First-principles data

| Crystal | Space group | Case | Theory | Remark | Calculated Eg [eV] | measured |
|---|---|---|---|---|---|---|
| Hf3ZrO8 | Amm2 | under +1.12% shear between [010] and [100] | HSE06@PBE | - | 6.37 | - |
| Pb2ZrTiO6 (PZT 50/50) | Amm2 | - | HSE06 | - | 3.52 | - |
| ScSi2NbO8 | I-4m2 | +3.6% (001) biaxial strain, out-of-plane dimension fixed | r2SCAN | - | 2.92 | - |
| WReSSe3 | P3m1 | 2 GPa | PBEsol | - | 0.00 | - |
| AgCuAl3 | Cm | uniaxial strain ε = +2.4% along [100] | SCAN | - | 0.00 | - |
| GaAlN2 | P3m1 | uniaxial strain ε = +2% along [0001] | PBE | - | 2.66 | - |
| CsAuSe | Cmcm | - | PBEsol | - | 1.61 | - |
| LuInTa2O8 | P2 | - | HSE06@PBE | - | 5.52 | - |
| GaAl5P6 | Cm | +1% biaxial strain parallel to (100) | PBE0@PBE | - | 2.78 | - |
| In8Se5S3 | P3m1 | - | HSE06@PBE | - | 1.19 | - |
| Cd4HgSe2Te3 | Imm2 | -1% biaxial strain parallel to (100) | PBE | doubtful: the gap is so narrow that the bands may be crossed or inverted | 0.08 | - |
| orthorhombic bismuth sulfide | - | - | HSE03 | - | 1.83 | band gap = 1.3 eV (orthorhombic) |
| LiBr | P63/mmc | -2% biaxial strain in the (10-10) plane | GW (G0W0@PBE) | - | 7.09 | unstrained LiBr (rock salt, Fm-3m): band gap = 7.6 eV (mostly low-temperature values) |
| AgGaSeTe | Cc | - | HSE06@PBE | - | 1.14 | - |
| W4Se7S | Cm | -1% biaxial strain in the (001) plane | PBE0@PBE | - | 1.86 | - |
| cubic hafnium oxide | Fm-3m | - | HSEsol | - | 5.36 | HfO2 (phase not stated): band gap = 5.5 eV |